Simulation summary

C diffusion along the coincidence-site-lattice interface between Ir(111) and Ta-terminated WC-structured TaN(0001), 16:13 supercell match, relative rotation 13.9°, with the strain (2.7% and 2.7%) applied to TaN by r2SCAN (remark: this method missed its lab check; an idealized interface) => ΔE for moving the solute from its most stable bulk Ir site to the segregation site (negative = downhill) -2.22 eV
B migration along the coincidence-lattice interface of Ir(111) with Si-terminated 3C-SiC(111), 4:3 supercell match, relative rotation 30°, with the strain (1.9% and 1.9%) applied to SiC by RPBE (remark: the same calculation in r2SCAN missed its lab check; an idealized interface) => ΔE for moving the solute from its most stable bulk Ir site to the segregation site (negative = downhill) -1.05 eV
B grain-boundary diffusion in fcc Ir along the Σ5 (210)[001] symmetric tilt boundary by PBEsol (remark: the same calculation in r2SCAN missed its lab check) => ΔE for moving the solute from its most stable bulk Ir site to the segregation site (negative = downhill) -1.90 eV